tetragonal FeCoPtNi [No. 119]; HSE06 (remark: doubtful: it includes the strain energy of another functional's geometry); formation energy: -0.31 eV per atom
tetragonal Mg₂ZnO₃ [No. 131], Zn-site Cd, on 1 of 8 sublattice sites; r2SCAN; calculated widest gap near the Fermi level: 2.379 eV; calculated gap between filled and empty levels: 2.379 eV